Calculated properties

PBEsol gives orthorhombic Zn5Pd(010) in Amm2, #38 (7.0 Å film) a work function of 4.34 eV.

HISS predicts that the (010) surface of TiBi2 in Fddd (10.1 Å film) has a work function of 4.34 eV.

HSE06 predicts that the (10-10) surface of Y2Zn6Ge3 in P-62m (19.4 Å film) has a work function of 3.75 eV.

r2SCAN predicts that a thin (100)-oriented layer of Mo2WTa3 (about 9 Å thick (on the ordered crystal's own axes), with Ru for the outermost Mo) has a work function of 4.63 eV.

HSE06 gives the (100) surface of CaGa3Al in I4mm (10.8 Å film) a work function of 3.90 eV.

vdW-DF-C09 gives the (10-11) surface of Co2CuSn4 in R-3m (7.0 Å film) a work function of 4.28 eV.

r2SCAN predicts that tetragonal In2PdPtBa(100) in P4/nmm, #129 (7.1 Å film) (remark: doubtful: the cells may differ in a second way, such as a distortion that only some of them made, so their differences needn't come from the stated change) has a work function of 3.54 eV.

r2SCAN predicts that monoclinic GaFe5(100) in C2/m, #12 (10.3 Å film) has a work function of 3.94 eV.